Computed values

Calculations on Heusler Ni2ScAl ((001) single crystal, transport along [110], fully diffuse surface scattering (p = 0)) with r2SCAN + a Boltzmann size-effect model (remark: not checked against measurements; its bulk resistivity comes from a calculation that missed its lab check) yield a thin-film resistivity at 295 K (5 nm thick) of 17.4 μΩ cm, a thin-film resistivity at 295 K (10 nm thick) of 15.5 μΩ cm and a thin-film resistivity at 295 K (20 nm thick) of 14.5 μΩ cm.
With r2SCAN + a Boltzmann size-effect model, we obtain for intermetallic VRh3 (space group Pm-3m) ((111) single crystal, transport along [10-1], fully diffuse surface scattering (p = 0)) (remark: not checked against measurements; its bulk resistivity comes from a calculation that missed its lab check) a thin-film resistivity at 295 K (5 nm thick) of 19.3 μΩ cm, a thin-film resistivity at 295 K (10 nm thick) of 14.9 μΩ cm and a thin-film resistivity at 295 K (20 nm thick) of 12.5 μΩ cm.
With r2SCAN + a Boltzmann size-effect model, we obtain for LaPd2Si2 (space group I4/mmm) ((111) top surface, current in that plane and perpendicular to [1-10], single crystal with fully diffuse surfaces) (remark: not checked against measurements; its bulk resistivity comes from a calculation that missed its lab check) a thin-film resistivity at 295 K (5 nm thick) of 18.9 μΩ cm, a thin-film resistivity at 295 K (10 nm thick) of 15.3 μΩ cm and a thin-film resistivity at 295 K (20 nm thick) of 13.5 μΩ cm.
Calculations on anti-rutile Ti2N ((101) single crystal, transport along [010], fully diffuse surface scattering (p = 0)) with r2SCAN + a Boltzmann size-effect model (remark: not checked against measurements; its bulk resistivity comes from a calculation that missed its lab check) yield a thin-film resistivity at 295 K (5 nm thick) of 60.3 μΩ cm, a thin-film resistivity at 295 K (10 nm thick) of 48.7 μΩ cm and a thin-film resistivity at 295 K (20 nm thick) of 42.7 μΩ cm.
With r2SCAN + a Boltzmann size-effect model, we obtain for lithium carbide (LiC6) (space group P6/mmm) ((11-20) single crystal, transport along [0001], fully diffuse surface scattering (p = 0)) (remark: not checked against measurements; its bulk resistivity comes from a calculation that missed its lab check) a thin-film resistivity at 295 K (5 nm thick) of 63.7 μΩ cm, a thin-film resistivity at 295 K (10 nm thick) of 43.0 μΩ cm and a thin-film resistivity at 295 K (20 nm thick) of 30.5 μΩ cm.
Calculations on tungsten cobalt boride (W2CoB2) (space group Immm) ((100) single crystal, transport along [010], fully diffuse surface scattering (p = 0)) with r2SCAN + a Boltzmann size-effect model (remark: not checked against measurements; its bulk resistivity comes from a calculation that missed its lab check) yield a thin-film resistivity at 295 K (5 nm thick) of 21.4 μΩ cm, a thin-film resistivity at 295 K (10 nm thick) of 17.3 μΩ cm and a thin-film resistivity at 295 K (20 nm thick) of 15.2 μΩ cm.
Calculations on AuCu3-type LuGa3 (orientation-averaged, single crystal, diffuse surface scattering (p = 0)) with r2SCAN with spin–orbit coupling + a Boltzmann size-effect model (remark: not checked against measurements; its bulk resistivity comes from a calculation that missed its lab check) yield a thin-film resistivity at 295 K (5 nm thick) of 21.9 μΩ cm, a thin-film resistivity at 295 K (10 nm thick) of 17.4 μΩ cm, a thin-film resistivity at 295 K (20 nm thick) of 15.1 μΩ cm and a thin-film resistivity at 295 K (50 nm thick) of 13.7 μΩ cm.
Calculations on intermetallic Ta2Be (space group I4/mcm) ((100) single crystal, transport along [001], fully diffuse surface scattering (p = 0)) with r2SCAN + a Boltzmann size-effect model (remark: not checked against measurements; its bulk resistivity comes from a calculation that missed its lab check) yield a thin-film resistivity at 295 K (5 nm thick) of 29.0 μΩ cm, a thin-film resistivity at 295 K (10 nm thick) of 25.8 μΩ cm and a thin-film resistivity at 295 K (20 nm thick) of 24.2 μΩ cm.
Calculations on B20 RhSi (space group P213) (orientation-averaged, single crystal, diffuse surface scattering (p = 0)) with RPBE + a Boltzmann size-effect model (remark: not checked against measurements; its bulk resistivity comes from a calculation that missed its lab check; leaves out conduction by topological surface states) yield a thin-film resistivity at 295 K (5 nm thick) of 146 μΩ cm, a thin-film resistivity at 295 K (10 nm thick) of 111 μΩ cm, a thin-film resistivity at 295 K (20 nm thick) of 91.2 μΩ cm and a thin-film resistivity at 295 K (50 nm thick) of 78.5 μΩ cm.
Calculations on calcium nickel germanide (CaNi2Ge2) (space group I4/mmm) ((111)-oriented single crystal, current in the (111) plane at 90° to [1-10], completely diffuse boundary scattering at the surfaces) with r2SCAN + a Boltzmann size-effect model (remark: not checked against measurements; its bulk resistivity comes from a calculation that missed its lab check) yield a thin-film resistivity at 295 K (5 nm thick) of 27.2 μΩ cm, a thin-film resistivity at 295 K (10 nm thick) of 21.6 μΩ cm and a thin-film resistivity at 295 K (20 nm thick) of 18.9 μΩ cm.
With r2SCAN + a Boltzmann size-effect model, we obtain for L21 Cu2ScAl ((111) single crystal, transport along [10-1], fully diffuse surface scattering (p = 0)) (remark: not checked against measurements; its bulk resistivity comes from a calculation that missed its lab check) a thin-film resistivity at 295 K (5 nm thick) of 30.1 μΩ cm, a thin-film resistivity at 295 K (10 nm thick) of 21.7 μΩ cm and a thin-film resistivity at 295 K (20 nm thick) of 17.2 μΩ cm.
With r2SCAN + a Boltzmann size-effect model, we obtain for rock-salt TiN (space group Fm-3m) ((110) top surface, current in that plane and perpendicular to [1-10], single crystal with fully diffuse surfaces) (remark: not checked against measurements; its bulk resistivity comes from a calculation that missed its lab check) a thin-film resistivity at 295 K (5 nm thick) of 20.4 μΩ cm, a thin-film resistivity at 295 K (10 nm thick) of 18.3 μΩ cm and a thin-film resistivity at 295 K (20 nm thick) of 17.3 μΩ cm.